Relaxed structures from a DFT study of In on P's site at the In core of the 30° Shockley partial in InP (F-43m)

They can include metastable forms and reference structures, such as a clean host or a free molecule. Learned potentials proposed many of the starting structures, and made any amorphous part.

The defect in the dipole's cell (In289P287, charge +1, net moment 1 μB), relaxed in r2SCAN:
576
Lattice="22.3452 -20.4671 0.9988 21.172 20.4671 -0.9253 0 0 16.707" pbc="T T T"
P 13.003 9.791 -0.415
P 27.512 9.771 -0.251
In 15.429 10.639 -0.284
In 29.907 10.635 -0.332
P 15.457 13.207 -0.274
P 17.893 6.393 -0.232
P 25.141 6.371 -0.19
In 20.312 7.23 -0.194
In 27.546 7.216 -0.243
P 20.282 9.785 -0.214
In 22.696 10.628 -0.204
P 22.698 13.184 -0.169
In 17.887 14.045 -0.183
In 25.104 14.033 -0.198
In 25.214 3.817 -0.126
P 17.958 16.607 -0.079
P 25.13 16.588 -0.117
In 20.387 17.473 -0.063
In 15.859 0.444 0.034
In 22.935 0.413 0.028
P 13.523 -0.48 0.14
In 27.98 -2.991 0.232
P 32.793 -3.876 0.319
In 13.546 -3.035 0.295
In 11.174 -6.57 0.489
In 32.882 -6.432 0.459
P 11.225 -4.055 0.496
P 8.736 -7.291 0.624
In 35.199 -3.087 0.556
In 6.348 -3.009 0.739
P 6.403 -0.446 0.874
In 4.072 0.468 0.994
P 42.979 -0.436 1.111
In 40.594 0.445 1.197
P 4.417 3.002 1.247
In 35.69 -0.512 1.344
In 6.869 3.831 1.306
P 6.927 6.387 1.42
In 35.949 3.873 1.537
P 9.981 -0.64 1.633
P 35.972 6.425 1.563
In 9.366 7.203 1.616
P 11.896 2.922 1.717
P 33.562 3.018 1.726
In 31.148 7.277 1.715
P 31.132 9.821 1.74
In 11.797 10.676 1.656
In 14.305 3.829 1.842
P 14.246 6.386 1.758
P 28.763 6.382 1.84
In 16.668 7.236 1.845
P 16.652 9.796 1.811
In 26.31 10.624 1.843
In 28.816 3.825 1.907
P 21.524 6.378 1.902
In 23.934 7.222 1.897
P 23.903 9.778 1.881
In 19.074 10.637 1.872
P 19.089 13.196 1.906
P 26.305 13.179 1.875
In 21.506 14.045 1.928
P 19.182 2.978 1.952
P 26.424 2.964 1.969
In 21.595 3.823 1.97
P 21.567 16.603 2.019
In 23.98 17.467 1.998
P 31.201 -0.472 2.058
P 24.17 -0.444 2.114
In 12.248 0.411 2.143
In 19.343 0.429 2.134
In 26.569 0.411 2.08
P 16.944 -0.426 2.185
P 19.545 -17.463 2.31
In 21.957 -16.611 2.254
P 22.013 -14.054 2.341
In 24.429 -13.21 2.343
In 21.987 -6.392 2.338
P 21.919 -3.838 2.262
In 17.097 -2.979 2.299
In 24.33 -2.996 2.269
In 17.204 -13.189 2.401
P 24.441 -10.652 2.373
P 17.198 -10.637 2.43
In 19.607 -9.79 2.377
In 26.86 -9.815 2.416
P 26.839 -7.257 2.384
P 19.576 -7.236 2.358
In 14.748 -6.404 2.45
P 29.205 -3.857 2.356
P 14.705 -3.848 2.409
In 31.623 -2.98 2.401
In 29.259 -6.415 2.456
In 9.963 -3.105 2.478
P 31.729 -10.688 2.556
In 12.373 -9.82 2.572
P 12.354 -7.272 2.612
P 34.154 -7.209 2.581
In 33.423 0.583 2.566
In 7.532 -6.441 2.719
In 36.574 -6.319 2.768
P 7.56 -3.889 2.776
P 36.598 -3.705 2.783
In 7.834 0.428 2.803
In 39.075 -2.968 2.992
P 2.992 -0.442 3.103
In 0.611 0.441 3.164
P 39.348 -0.414 3.255
P 8.143 2.928 3.378
In 37.038 0.656 3.502
P 37.153 3.161 3.658
In 10.6 3.726 3.745
P 10.59 6.311 3.726
In 34.779 7.268 3.67
In 32.377 3.963 3.807
P 32.355 6.49 3.803
In 13.005 7.219 3.828
P 13.006 9.795 3.762
In 29.925 10.652 3.838
P 17.888 6.38 3.944
In 27.553 7.235 3.927
P 27.524 9.789 3.922
In 15.422 10.672 3.872
P 15.435 13.25 3.872
P 15.528 2.973 3.967
P 30.029 2.969 3.989
In 17.953 3.822 4.024
In 25.213 3.822 4.048
P 25.151 6.377 3.983
In 20.308 7.225 3.983
P 20.286 9.784 3.96
In 22.701 10.633 3.971
P 22.715 13.193 4.005
In 25.125 14.049 3.977
In 17.871 14.063 3.984
P 22.813 2.97 4.067
P 17.93 16.625 4.079
P 25.194 16.61 4.056
In 20.363 17.468 4.111
P 27.696 -0.465 4.224
P 20.578 -0.437 4.207
In 15.66 0.428 4.235
In 22.97 0.419 4.193
In 30.062 0.4 4.168
P 23.145 -17.469 4.341
In 25.566 -16.609 4.343
In 20.713 -2.988 4.346
In 18.402 -16.552 4.421
P 25.636 -14.053 4.436
In 20.825 -13.177 4.435
P 23.201 -7.236 4.436
P 18.312 -3.839 4.38
P 25.548 -3.849 4.38
In 27.965 -3.009 4.42
P 13.222 -0.435 4.369
P 18.414 -14.007 4.486
In 28.061 -13.209 4.5
P 20.819 -10.625 4.466
P 28.092 -10.647 4.514
In 15.999 -9.796 4.53
In 23.233 -9.79 4.458
P 15.97 -7.246 4.521
In 18.373 -6.392 4.45
In 25.619 -6.404 4.462
P 32.981 -3.723 4.535
In 13.474 -2.986 4.475
P 13.6 -10.658 4.627
In 30.52 -9.8 4.624
P 30.527 -7.224 4.561
In 32.945 -6.316 4.647
In 11.112 -6.361 4.673
P 11.057 -3.77 4.689
P 8.733 -7.263 4.798
In 6.438 -3.002 4.906
In 35.449 -2.941 4.954
P 6.751 -0.443 4.996
In 4.309 0.428 5.136
P 42.903 -0.441 5.289
In 40.527 0.446 5.373
P 4.457 2.982 5.413
P 35.834 -0.426 5.51
In 33.573 0.673 5.489
In 6.894 3.817 5.463
P 6.94 6.38 5.583
In 35.961 3.98 5.766
P 35.972 6.507 5.777
In 9.37 7.207 5.783
In 11.795 10.678 5.829
P 11.847 2.887 5.924
P 33.568 3.159 5.907
P 14.233 6.365 5.938
In 31.142 7.286 5.911
P 31.13 9.828 5.916
In 14.277 3.799 6.03
P 28.757 6.392 6.013
In 16.656 7.232 6.012
P 16.642 9.798 5.967
In 19.068 10.636 6.039
In 26.31 10.618 6.019
P 19.19 2.977 6.124
P 26.415 2.969 6.144
In 21.601 3.823 6.146
In 28.806 3.838 6.058
P 21.527 6.377 6.075
In 23.938 7.22 6.07
P 23.903 9.775 6.056
P 19.087 13.197 6.064
P 26.3 13.171 6.056
In 21.507 14.045 6.094
P 31.407 -0.404 6.242
P 21.574 16.604 6.177
In 23.987 17.476 6.151
P 16.967 -0.435 6.28
P 24.133 -0.446 6.312
In 19.36 0.427 6.268
In 26.516 0.418 6.299
In 21.952 -16.603 6.439
P 19.542 -17.465 6.496
P 22.012 -14.047 6.518
In 24.427 -13.194 6.522
P 24.449 -10.637 6.549
P 19.576 -7.228 6.546
In 21.988 -6.389 6.522
P 14.706 -3.857 6.535
P 21.915 -3.836 6.45
P 29.247 -3.822 6.529
In 17.096 -2.987 6.454
In 24.326 -2.996 6.454
In 17.218 -13.163 6.592
P 17.203 -10.615 6.62
In 19.614 -9.78 6.562
In 26.871 -9.798 6.595
P 26.861 -7.237 6.559
In 14.754 -6.41 6.607
In 29.284 -6.387 6.632
In 31.672 -2.943 6.579
In 12.108 0.403 6.564
P 31.73 -10.684 6.73
In 12.374 -9.825 6.708
P 12.357 -7.278 6.701
P 34.159 -7.212 6.761
In 7.528 -6.457 6.907
In 9.928 -3.105 6.917
In 36.59 -6.381 6.979
P 7.53 -3.91 6.997
P 36.64 -3.815 7.066
In 39.088 -2.98 7.184
P 3.019 -0.429 7.186
In 7.694 0.446 7.228
In 0.628 0.44 7.277
P 39.315 -0.426 7.448
In 36.933 0.478 7.645
P 8.099 2.965 7.578
P 9.941 -0.633 7.741
P 37.115 3.028 7.804
In 10.568 3.745 7.94
P 10.579 6.324 7.903
In 34.753 7.317 7.879
P 13.006 9.792 7.935
In 32.347 3.927 8.014
P 32.351 6.472 7.987
In 12.999 7.218 8.003
In 29.91 10.634 8.019
P 15.557 2.977 8.139
P 17.895 6.392 8.11
In 27.547 7.219 8.112
P 20.283 9.786 8.13
P 27.513 9.773 8.102
In 15.433 10.638 8.054
In 22.698 10.627 8.146
P 15.464 13.203 8.063
P 22.809 2.97 8.249
P 29.992 3.004 8.158
In 17.969 3.84 8.192
In 25.214 3.821 8.232
P 25.142 6.374 8.164
In 20.313 7.23 8.155
P 22.698 13.184 8.178
In 17.89 14.045 8.159
In 25.106 14.031 8.152
P 17.969 16.605 8.249
P 25.132 16.586 8.233
In 30.145 0.46 8.287
In 20.395 17.471 8.283
P 20.527 -0.429 8.396
P 27.765 -0.44 8.367
In 15.861 0.444 8.387
In 22.929 0.417 8.387
P 23.157 -17.473 8.509
In 25.578 -16.612 8.501
In 20.691 -2.98 8.523
P 13.526 -0.481 8.493
In 18.35 -16.6 8.597
P 25.64 -14.055 8.601
In 20.811 -13.195 8.615
P 20.82 -10.64 8.643
In 23.234 -9.794 8.637
P 23.21 -7.238 8.612
In 18.358 -6.383 8.631
In 25.628 -6.397 8.636
P 18.287 -3.828 8.56
P 25.567 -3.84 8.552
In 13.547 -3.035 8.648
In 27.984 -2.987 8.59
P 18.4 -14.045 8.665
In 28.068 -13.222 8.667
P 28.093 -10.657 8.689
In 15.984 -9.782 8.714
P 15.95 -7.228 8.705
P 30.526 -7.231 8.739
P 32.972 -3.747 8.719
P 13.569 -10.603 8.818
In 30.518 -9.806 8.8
In 11.175 -6.571 8.842
In 32.946 -6.331 8.827
P 11.226 -4.056 8.849
P 8.738 -7.291 8.976
In 6.35 -3.012 9.09
In 35.417 -2.929 9.158
P 6.409 -0.449 9.221
In 4.082 0.469 9.339
P 42.973 -0.438 9.445
In 40.581 0.432 9.51
P 35.623 -0.402 9.645
P 4.421 3.002 9.6
In 6.871 3.831 9.659
P 6.927 6.388 9.774
In 35.933 3.902 9.911
P 35.971 6.448 9.933
P 9.982 -0.642 9.986
In 9.364 7.202 9.967
In 11.795 10.665 10.007
P 11.896 2.918 10.069
P 33.531 3.125 10.081
P 14.246 6.38 10.108
In 31.14 7.291 10.086
P 16.657 9.779 10.147
P 31.129 9.834 10.099
In 14.305 3.824 10.193
P 28.76 6.386 10.198
In 16.671 7.223 10.19
P 23.901 9.78 10.235
In 19.075 10.63 10.219
In 26.31 10.624 10.197
P 19.094 13.189 10.248
P 26.303 13.18 10.228
P 19.182 2.982 10.305
P 26.423 2.969 10.325
In 21.594 3.826 10.326
In 28.818 3.829 10.273
P 21.522 6.381 10.255
In 23.934 7.224 10.252
In 21.509 14.04 10.277
In 23.983 17.463 10.348
P 31.274 -0.452 10.378
In 26.562 0.416 10.448
P 21.57 16.598 10.367
P 16.944 -0.423 10.54
P 24.165 -0.442 10.471
In 12.249 0.408 10.496
In 19.342 0.432 10.49
In 21.952 -16.613 10.606
P 21.915 -3.837 10.614
In 24.325 -2.993 10.619
P 19.544 -17.479 10.66
P 22.011 -14.057 10.693
In 24.428 -13.209 10.696
P 24.444 -10.651 10.726
In 19.609 -9.789 10.732
P 19.577 -7.235 10.712
P 26.85 -7.25 10.735
In 21.987 -6.391 10.691
P 29.224 -3.843 10.706
In 17.097 -2.976 10.654
In 31.644 -2.962 10.743
In 33.523 0.657 10.709
In 17.204 -13.183 10.762
P 17.2 -10.632 10.786
In 26.865 -9.809 10.768
In 14.748 -6.399 10.807
In 29.271 -6.402 10.807
P 14.705 -3.844 10.764
In 9.962 -3.107 10.831
P 31.728 -10.689 10.909
In 12.369 -9.808 10.94
P 34.162 -7.225 10.939
P 12.352 -7.262 10.972
In 7.533 -6.443 11.073
In 36.598 -6.408 11.145
P 7.56 -3.891 11.13
P 36.669 -3.846 11.213
In 7.833 0.424 11.156
In 39.116 -3.012 11.346
P 3.004 -0.446 11.443
In 0.626 0.438 11.492
P 39.385 -0.462 11.576
In 36.998 0.374 11.702
P 8.141 2.923 11.73
P 37.114 2.955 11.946
In 34.776 7.27 12.041
In 10.597 3.718 12.097
P 10.586 6.301 12.076
P 13.006 9.772 12.11
In 32.38 3.982 12.197
P 32.348 6.507 12.171
In 13.002 7.201 12.179
In 15.435 10.609 12.227
In 29.923 10.652 12.201
P 15.467 13.166 12.227
P 15.526 2.972 12.321
P 30.037 2.964 12.344
P 17.885 6.38 12.298
P 25.149 6.379 12.339
In 20.305 7.226 12.338
In 27.552 7.236 12.287
P 20.283 9.784 12.315
P 27.522 9.79 12.279
In 22.698 10.633 12.326
In 17.885 14.028 12.34
In 25.123 14.048 12.331
P 22.813 2.972 12.422
In 17.952 3.822 12.379
In 25.215 3.823 12.406
P 22.712 13.193 12.36
P 17.95 16.586 12.439
P 25.19 16.611 12.412
In 30.12 0.386 12.503
In 20.373 17.455 12.465
P 27.731 -0.455 12.566
P 20.578 -0.435 12.563
In 15.659 0.428 12.59
In 22.97 0.42 12.551
P 23.145 -17.473 12.689
In 25.565 -16.612 12.694
P 25.54 -3.852 12.724
P 18.312 -3.839 12.734
In 20.712 -2.987 12.699
P 13.221 -0.435 12.723
In 18.332 -16.622 12.756
P 18.392 -14.062 12.834
P 25.634 -14.056 12.788
In 20.801 -13.206 12.786
P 20.809 -10.648 12.818
In 23.223 -9.802 12.809
P 23.196 -7.245 12.787
In 18.373 -6.392 12.804
In 25.614 -6.408 12.809
In 13.472 -2.985 12.831
In 27.952 -3.002 12.758
In 28.058 -13.213 12.853
P 28.089 -10.651 12.868
In 15.999 -9.796 12.886
P 15.971 -7.246 12.876
P 30.526 -7.231 12.912
P 32.984 -3.739 12.879
P 13.601 -10.656 12.988
In 30.516 -9.806 12.977
In 11.109 -6.357 13.032
In 32.945 -6.328 12.997
P 11.055 -3.767 13.045
P 8.731 -7.262 13.156
In 6.436 -3.004 13.26
In 35.463 -2.986 13.302
P 6.747 -0.445 13.35
In 4.303 0.423 13.489
In 33.606 0.639 13.532
P 42.947 -0.455 13.618
In 40.582 0.437 13.662
P 35.857 -0.487 13.833
P 4.452 2.977 13.765
In 6.89 3.809 13.815
P 6.934 6.37 13.935
In 35.967 3.884 14.053
P 35.984 6.433 14.111
In 9.365 7.192 14.134
In 11.789 10.647 14.176
P 11.844 2.885 14.278
P 33.578 3.088 14.251
P 14.231 6.36 14.294
In 31.144 7.281 14.282
P 16.645 9.783 14.34
P 31.129 9.825 14.28
In 14.275 3.796 14.385
In 28.814 3.83 14.408
P 21.524 6.378 14.431
P 28.757 6.387 14.37
In 16.656 7.22 14.375
In 23.935 7.221 14.425
P 23.899 9.776 14.412
In 19.068 10.628 14.401
In 26.307 10.619 14.375
P 19.09 13.189 14.433
P 26.296 13.172 14.412
P 19.188 2.978 14.48
P 26.421 2.966 14.498
In 21.599 3.823 14.501
In 21.507 14.044 14.454
P 21.572 16.603 14.541
In 23.984 17.476 14.509
P 16.966 -0.435 14.635
P 31.477 -0.4 14.573
In 19.359 0.428 14.623
In 26.538 0.411 14.642
P 24.148 -0.447 14.662
P 19.531 -17.477 14.83
In 21.94 -16.611 14.782
P 21.915 -3.839 14.802
In 17.096 -2.987 14.809
In 24.326 -2.997 14.804
P 22.004 -14.056 14.868
In 17.21 -13.187 14.935
In 24.419 -13.202 14.873
P 24.438 -10.646 14.901
In 19.609 -9.791 14.912
In 26.86 -9.808 14.946
P 19.575 -7.237 14.897
P 26.845 -7.248 14.909
In 21.986 -6.394 14.873
P 14.705 -3.857 14.889
P 29.209 -3.837 14.863
In 31.617 -2.944 14.876
In 12.105 0.402 14.918
P 17.201 -10.635 14.97
In 14.753 -6.411 14.962
In 29.266 -6.401 14.974
P 31.722 -10.703 15.081
In 12.371 -9.826 15.066
P 12.356 -7.278 15.057
P 34.148 -7.249 15.108
In 7.525 -6.455 15.264
In 36.597 -6.473 15.307
In 9.925 -3.103 15.273
P 7.527 -3.909 15.353
P 36.665 -3.929 15.364
In 39.096 -3.027 15.538
P 3.015 -0.429 15.545
In 0.621 0.436 15.633
In 7.688 0.444 15.584
P 39.496 -0.486 15.766
In 37.165 0.414 15.852
P 8.096 2.963 15.933
P 9.937 -0.631 16.097
P 37.131 2.979 16.128
In 34.762 7.28 16.204
In 10.565 3.743 16.295
P 10.578 6.321 16.258
P 32.364 6.425 16.341
In 32.38 3.867 16.355
In 12.998 7.217 16.359
P 15.556 2.977 16.495
P 30.005 2.996 16.511
In 30.182 0.455 16.599
P 22.81 2.967 16.601
In 17.967 3.84 16.55
P 20.531 -0.432 16.748
P 27.791 -0.442 16.714
P 23.145 -17.476 16.857
In 18.351 -16.607 16.94
In 25.569 -16.622 16.853
P 18.288 -3.832 16.913
P 25.563 -3.843 16.905
In 20.694 -2.984 16.876
P 18.401 -14.052 17.012
P 25.629 -14.067 16.953
In 20.81 -13.2 16.967
In 28.056 -13.242 17.019
P 28.069 -10.682 17.041
P 20.816 -10.644 16.996
In 23.23 -9.798 16.99
P 23.206 -7.242 16.965
In 18.357 -6.388 16.982
In 25.623 -6.4 16.988
In 15.982 -9.793 17.061
P 30.468 -7.287 17.087
P 15.95 -7.238 17.056
P 13.573 -10.633 17.161
In 30.493 -9.849 17.152
